Simulation summary

MACE-MPA-0 (machine-learned potential) run on wurtzite ZnS (space group P63mc), -2.4% biaxial strain in the (0001) plane finished: E_strained − E_unstrained = 11.30 meV/atom, mean biaxial stress (tension positive) = -3.876 GPa
HSE06 run on Al2 N3 Sc1 (space group P3m1, no. 156), cell parameters taken from Al₂GaN₃ finished: calculated direct gap Eg,dir = 4.145 eV